DFT results

Q: What does B3LYP give for rock-salt EuSe (Fm-3m)?
A: The unit-cell edge length a is 6.299 Å.
In the lab, it shows a = 6.2 Å.

Q: What does RPBE give for monoclinic F<sub>4</sub>MgSr (P2<sub>1</sub>, no. 4)?
A: The calculated minimum direct energy gap is 6.72 eV.